DFT results

* a-InGaZnO (In:Ga:Zn = 2:3:1), Ga atom (bonded to 4 O at 1.80 to 1.90 Å), defect-free quenched configuration #5: LAK on r2SCAN geometries (remark: such values missed their lab check; a learned potential made the glass) ⁷¹Ga C_Q -15.2 MHz
* amorphous Ga-Zn oxide (Ga:Zn = 2:1), Ga atom (bonded to 4 O; 2.95 Å from the defect) at an O vacancy holding one H (charge -1; as H on metal; the missing O was bonded to 2 Ga and 1 Zn; nearest metals Ga at 1.4 Å, Zn at 1.8 Å, Ga at 2.2 Å, Ga at 3.1 Å and Ga at 3.2 Å): LAK on r2SCAN geometries (remark: such values missed their lab check; a learned potential made the glass; metals trap two of the electrons) ⁷¹Ga C_Q 20.6 MHz
* amorphous In-Ga mixed oxide with a molar In-to-Ga ratio of 1:5, Ga atom (bonded to 4 O at 1.81 to 1.92 Å), defect-free quenched configuration #8: LAK on r2SCAN geometries (remark: such values missed their lab check; a learned potential made the glass) ⁷¹Ga C_Q 21.3 MHz
* amorphous Ga-Zn oxide (Ga:Zn = 5:1), Ga atom (bonded to 4 O; 3.21 Å from the defect) at interstitial H (charge -1; as H on metal; nearest metals Zn at 1.6 Å, Ga at 1.8 Å, Ga at 2.7 Å, Ga at 2.8 Å and Ga at 2.8 Å): HSE06 on r2SCAN geometries (remark: such values missed their lab check; a learned potential made the glass; usually not the lowest form at this charge) ⁷¹Ga C_Q -11.1 MHz
* a-InGaZnO (In:Ga:Zn = 1:4:1), Ga atom (bonded to 4 O; 2.53 Å from the defect) at interstitial H (charge -1; as H on metal; nearest metals Ga at 1.7 Å, Zn at 1.9 Å, Ga at 2.5 Å, Ga at 2.6 Å and Ga at 3.2 Å): HSE06 on r2SCAN geometries (remark: such values missed their lab check; a learned potential made the glass; usually not the lowest form at this charge) ⁷¹Ga C_Q -25.2 MHz
* amorphous In-Ga oxide (In:Ga = 1:2), Ga atom (bonded to 4 O; 3.44 Å from the defect) at an O vacancy holding one H (charge -1; as H on metal; the missing O was bonded to 2 In and 1 Ga; nearest metals In at 1.6 Å, Ga at 1.8 Å, In at 2.5 Å, Ga at 3.1 Å and Ga at 3.3 Å): r2SCAN meta-GGA (remark: such values missed their lab check; a learned potential made the glass; metals trap two of the electrons, and in HSE06 such forms are almost never as stable as charge +1) ⁷¹Ga C_Q 17.1 MHz, electric field gradient asymmetry parameter 0.53